NiPd (R-3m), (11-20) surface, 5.3 Å film | PBE | surface energy: 1.87 J/m2
MoP (P-6m2), (11-20) surface, 4.8 Å film | PET-OMat-S (machine-learned potential) | surface energy: 2.17 J/m2
RhAl₃ (Pm-3m), (1 1 1) face, 8.9 Å thick | PBEsol | surface energy: 0.84 J/m2
Hg₂PBr (R3m), (11-20) face, 4.3 Å thick | PET-OMat-S (machine-learned potential) | surface energy: 0.02 J/m2
hafnium orthosilicate (Cmmm), (0 1 0) face, 13.1 Å thick | MS2 (remark: doubtful: it includes the strain energy of another functional's geometry) | surface energy: 1.36 J/m2
Cd2AsCl (P3m1), (11-20) surface, 8.8 Å film | PBEsol | surface energy: 0.15 J/m2
Cs2CdF4 (I4/mmm), (001) surface, 22.3 Å film | r2SCAN+rVV10 (remark: doubtful: it includes the strain energy of another functional's geometry) | surface energy: 0.22 J/m2
CuAl5 (Cmmm), (100) surface, 7.9 Å film | PBE (remark: doubtful: it includes the strain energy of another functional's geometry) | surface energy: 0.97 J/m2